DFT results

Task: estimate the r²SCAN result for Mg<sub>2</sub>CdZnSe<sub>4</sub> (Cm).
Answer: theoretical E<sub>g</sub>^dir 2.164 eV